When an O atom (bonded to 2 In and 1 Ga; 3.07 Å from the defect) at an O vacancy holding two H (charge 0; as two H on metals; the missing O was bonded to 2 In and 1 Ga; nearest metals Ga at 1.8 Å, In at 2.3 Å, Zn at 2.8 Å, In at 2.9 Å and Zn at 3.5 Å) in amorphous phase of InGaZnO4 (270 K/ps quench) is calculated with HSE06 on r2SCAN geometries (remark: such values missed their lab check; a learned potential made the glass; includes a lasting rearrangement of the glass), the quadrupole coupling C_Q of ¹⁷O is 5.98 MHz.